DFT results

We ran r2SCAN on β-Ga2O3 (C2/m) with Nb on 8.33% of the Ga sites (3.2×10²¹ cm⁻³) (periodic array of neutral dopants, site beside 6 O, at the undoped r2SCAN lattice, site symmetry m, no spin-orbit coupling) (remark: not checked against measurements; dopant states pin the Fermi level, so the carrier count is an estimate) and found that its mean energy of the third-lowest majority-spin Nb d level in the conduction band (above the valence band edge) is 4.67 eV, its bottom of the third-lowest majority-spin Nb d level in the conduction band (above the valence band edge) is 4.56 eV, its top of the third-lowest majority-spin Nb d level in the conduction band (above the valence band edge) is 4.73 eV, its filling of the third-lowest majority-spin Nb d level in the conduction band is 0.0 % and its share on Nb of the third-lowest majority-spin Nb d level in the conduction band is 78 %. We ran TASK on r²SCAN geometries on β-Ga2O3 (C2/m) with Nb on 2.5% of the Ga sites (9.5×10²⁰ cm⁻³) (periodic array of neutral dopants, site beside 6 O, at the undoped r2SCAN lattice, site symmetry m, no spin-orbit coupling) (remark: not checked against measurements; its carriers are neither clearly free nor bound) and found that its mean energy of the third-lowest majority-spin Nb d level in the conduction band (above the valence band edge) is 5.20 eV, its bottom of the third-lowest majority-spin Nb d level in the conduction band (above the valence band edge) is 5.19 eV, its top of the third-lowest majority-spin Nb d level in the conduction band (above the valence band edge) is 5.21 eV, its filling of the third-lowest majority-spin Nb d level in the conduction band is 0.0 % and its share on Nb of the third-lowest majority-spin Nb d level in the conduction band is 81 %.